Computed values

According to r2SCAN meta-GGA, C3 N1 Ta4 [P6$_3$/mmc] has a crystallographic density D$_x$ of 14.56 g/cm3, an energy above the lowest-energy combination of other phases of 28 meV atom⁻¹, a cohesive energy of the solid of 8.26 eV atom⁻¹ and a DOS(E$_F$) of 0.29 per eV per atom.

According to r2SCAN+U, As2 Fe1 Ga1 O8 [C2] has a bulk modulus of 14 GPa.

At the SCAN level, Ba4 O5 Ru1 [Immm] (remark: the magnetic order is undecided) shows a maximum magnetic moment on an individual atom of 1.16 Bohr magnetons, a saturation magnetic polarisation J$_s$ of 0.12 T, an unsigned degree of spin polarisation at E$_F$ of 100 % and an energy advantage of parallel spin alignment over the best alternative arrangement of -1 meV per magnetic atom.

At the r2SCAN meta-GGA level, the (0001) surface of Ti9In4C6 [P-3m1] shows an E$_{surf}$ of 0.6 J m-2.